{"formula": "amorphous SiC:H with a hydrogen content of 42 at.% (simulation cell Si40C44H60)", "case": "reaction Si-H + NH3 → Si-NH2 + H2 of one molecule with one Si-H bond, at one 1.49 Å bond picked for a low transition state, with the attacked Si bonded to 1 H and 3 C, and the leaving H to 1 Si, in the product", "xc": "r²SCAN+rVV10", "remark": "the glass is a bond-switching model", "Si(attacked)–N(molecule) distance [Å]": 1.72}
{"formula": "amorphous Al2O3 surface bearing 7.2 OH groups per nm²", "case": "dicarbonyl(methylcyclopentadienyl)(nitrosyl)molybdenum adsorbed on a full inhibitor layer of aniline (bound by aniline + OH* → C6H6N* + H2O; 4.5 per nm²), 1.11 nm² cell, gas at 10 Pa", "xc": "transition-state theory on optB88-vdW//r²SCAN+rVV10", "remark": "not checked against measurements; one patch of a glass that a learned potential made; the slab has a lower form; with estimated vibrations", "log₁₀ of the equilibrium fractional surface coverage of the undissociated molecule at 250 °C, reactions excluded": -7.5}